Hf4PtZn (Cmmm, No. 65) | DFT-r2SCAN | lowest optical phonon frequency at Γ (imaginary shown as negative): 53.12 1/cm
Sn2TiSiO6 (R3) | vdW-DF-cx | theoretical Eg^dir: 1.526 eV
ZrTe2 (P63mc, No. 186) | r2SCAN+D3(BJ) | average DOS within approximately ±0.2 eV of the Fermi level: 0.250 states/eV per atom
TmBi2O4I (P4/mmm) | DFT-PBEsol | magnetization M: 0.25 μB/atom
CdYAsSe (R3m) | DFT-r2SCAN | me*: 0.19 m_e
HfPt7 (Fm-3m, No. 225) | DFT-PBEsol (remark: without LO-TO splitting) | top zone-centre optical mode: 193 1/cm
La6As2SbBi3 (C2/m), at 1.5 GPa | optB88-vdW | average DOS within approximately ±0.4 eV of the Fermi level: 0.216 states/eV per atom
Sr6Al4AsP7 (P1, No. 1) | DFT-r2SCAN | average distance d_avg from As to the 2 nearest atoms: 2.514 Å
ScInN (R-3m, No. 166) | HISS | volume per atom: 20.2 Å3/atom
NbS2 (R-3m, No. 166), (0001) biaxial strain, ε = -0.5% | GFN1-xTB (tight binding) | volume per atom: 15.9 Å3/atom
SrVP2O8 (C2/m, No. 12) | DFT-r2SCAN | lowest optical phonon frequency at Γ (imaginary shown as negative): 41.28 1/cm
AlGa3SbAs3 (Pm, No. 6) | B1WC | theoretical Eg^dir: 0.959 eV